[B3LYP-D4/C-PCM with no outer waters] [Ti(NH3)(OH)4(H2O)] in water, singlet state, distorted octahedral geometry: bond length from Ti to ammonia = 2.304 Å, shortest bond length from Ti to hydroxide = 1.852 Å, longest bond length from Ti to hydroxide = 1.882 Å, bond length from Ti to water = 2.524 Å